PBEsol run on Si: silicon with 1 C and 2 Si added, structure ff8e23 finished: ΔE vs. initial structure = -1.08 eV